{"formula": "SrSnNb2O6", "sg": "R3m", "case": "at 4 GPa", "xc": "hybrid DFT (HSE06)", "calculated band gap [eV]": 0.00}
{"formula": "α-boron", "sg": "R-3m", "xc": "HSEsol", "calculated band gap [eV]": 2.03, "lab value": "B (phase not stated): band gap 1.6 eV (298 K, indirect)"}
{"formula": "Pb4GaVO8", "sg": "Cmmm", "case": "at 2 GPa", "xc": "DFT (PBEsol)", "calculated band gap [eV]": 0.98}
{"formula": "GeSi3", "sg": "P3m1", "xc": "MN12-SX", "calculated band gap [eV]": 0.76}
{"formula": "YSH", "sg": "P-6m2", "xc": "hybrid DFT (HSE06)", "calculated band gap [eV]": 2.41}
{"formula": "Ta3NbW2Ag2", "sg": "Pmm2", "case": "at 6 GPa", "xc": "hybrid DFT (HSE06)", "calculated band gap [eV]": 0.00}
{"formula": "SiTe2 (silicon ditelluride)", "sg": "I4/mcm", "case": "at 4.5 GPa", "xc": "hybrid DFT (HSE06)", "calculated band gap [eV]": 0.00}
{"formula": "HfC12", "sg": "Fm-3m", "case": "on the lattice of HfB12", "xc": "WC+SOC", "calculated band gap [eV]": 0.00}
{"formula": "Lu2O2Se (lutetium oxyselenide)", "sg": "P-3m1", "xc": "hybrid DFT (HSE06)", "calculated band gap [eV]": 3.00}
{"formula": "NiSi (nickel monosilicide)", "sg": "Pmmn", "case": "+1.8% shear strain between [010] and [100]", "xc": "optPBE-vdW", "calculated band gap [eV]": 0.00, "lab value": "unstrained NiSi (Pnma): band gap 0 eV (metallic, no gap)"}
{"formula": "Sr4SeTe3", "sg": "Cmmm", "case": "+2.4% uniaxial strain along [100], other dimensions held", "xc": "BLYP+D3", "calculated band gap [eV]": 2.16}
{"formula": "CBrAs", "sg": "R3m", "xc": "HSE06+D3", "calculated band gap [eV]": 3.99}
{"formula": "SbNS2Cl6", "sg": "Immm", "case": "at 4 GPa", "xc": "HSE06+D3", "calculated band gap [eV]": 2.36}
{"formula": "P8Se11S", "sg": "P1", "xc": "HSE06+D3(BJ)", "calculated band gap [eV]": 2.60}
{"formula": "Sr4GeSeI2", "sg": "P2/m", "xc": "r²SCAN+D3(BJ)", "calculated band gap [eV]": 0.28}
{"formula": "α-V2O5", "sg": "Pmmn", "xc": "HSE06+D3", "calculated band gap [eV]": 3.57, "lab value": "band gap 2.3 eV"}
{"formula": "Ni5Al7", "sg": "Amm2", "xc": "HSE12", "calculated band gap [eV]": 0.00}
{"formula": "Li7TaO6", "sg": "R3", "case": "+2.25% shear strain between [0001] and [11-20]", "xc": "hybrid DFT (HSE06)", "calculated band gap [eV]": 6.11}
{"formula": "C11H17NO3", "sg": "P1", "case": "+1.5% uniaxial strain along [001], other dimensions held", "xc": "DD-r²SCANH", "calculated band gap [eV]": 7.82}
{"formula": "Sr2MgS3", "sg": "P-3m1", "xc": "WC", "calculated band gap [eV]": 2.36}
{"formula": "C4H2N4S4", "sg": "C2/c", "case": "at 4.5 GPa", "xc": "HSE06+D3", "calculated band gap [eV]": 4.15}
{"formula": "perovskite yttrium scandate", "xc": "DFT (r2SCAN)", "calculated band gap [eV]": 5.05, "lab value": "YScO3 (amorphous): band gap 6.0 eV (film)"}
{"formula": "In2O3 (indium oxide)", "sg": "C2/m", "case": "+3% biaxial strain in the (001) plane", "xc": "GW (G0W0@r²SCAN)", "calculated band gap [eV]": 1.72, "lab value": "unstrained In2O3 (cubic, Ia-3): band gap 2.8 eV (direct)"}
{"formula": "Ag3NbSeTe3", "sg": "R3m", "case": "Cm order with 50% unlike pairs", "xc": "DFT (r2SCAN)", "calculated band gap [eV]": 1.16}
{"formula": "full-Heusler MnCo2Al", "case": "+0.75% biaxial strain in the (001) plane", "xc": "DFT (PBEsol)", "calculated band gap [eV]": 0.00}
{"formula": "Al2PAs", "sg": "R3m", "case": "-2.4% biaxial strain in the (10-10) plane, other dimensions held", "xc": "DFT (r2SCAN)", "calculated band gap [eV]": 1.52}
{"formula": "SrCaAu2Ga2", "sg": "P-3m1", "case": "-3% uniaxial strain along [0001], other dimensions held", "xc": "DFT (r2SCAN)", "calculated band gap [eV]": 0.00}
{"formula": "K6AsBi", "sg": "P-6m2", "xc": "TPSS", "calculated band gap [eV]": 0.17}
{"formula": "SeO2 (selenium dioxide)", "sg": "Pmc21", "case": "+1% biaxial strain in the (010) plane", "xc": "HSE06+D3", "calculated band gap [eV]": 5.08}
{"formula": "Ag5PdAl9", "sg": "R3", "case": "+3.6% biaxial strain in the (10-10) plane, other dimensions held", "xc": "hybrid DFT (HSE06)", "calculated band gap [eV]": 0.00}
{"formula": "Ag7Cu3", "sg": "C2/m", "case": "at 12 GPa", "xc": "hybrid DFT (HSE06)", "calculated band gap [eV]": 0.00}
{"formula": "Zr2SiC", "sg": "P63/mmc", "xc": "MS-PBEl", "calculated band gap [eV]": 0.00}